DFT results

Ta₂Nb₂Mn (space group I4/mmm) by DFT (PBEsol) -> density of states within about 0.2 eV of the Fermi level 0.782 states/eV per atom, shear modulus (Hill average) 71.70 GPa, Young's modulus (Hill average) 193.3 GPa, elastic constant C11 342.3 GPa, elastic constant C12 155.5 GPa, elastic constant C13 148.0 GPa
Ta₃NbS₁₀ (space group P1) by DFT (r2SCAN) -> hole mass (harmonic mean over directions) 0.470 m_e, energy of mixing from Ta2S5 and Nb2S5 in the C2/c structure 0.262 meV/atom
Co₂Cu₂Al (space group I4/mmm) by DFT (LDA) -> elastic constant C13 197.3 GPa, elastic constant C33 220.5 GPa, elastic constant C44 155.5 GPa, largest spin moment on one atom 0.510 μB, magnetocrystalline anisotropy (positive for an easy axis) -0.047 meV/atom, magnetocrystalline anisotropy per volume (positive for an easy axis) -0.705 MJ/m³
TaPd9Ga2 (space group P4/mmm), neutral Ta vacancy, 48-atom cell by DFT (r2SCAN) (remark: doubtful) -> density of states within about 0.4 eV of the Fermi level 0.569 states/eV per atom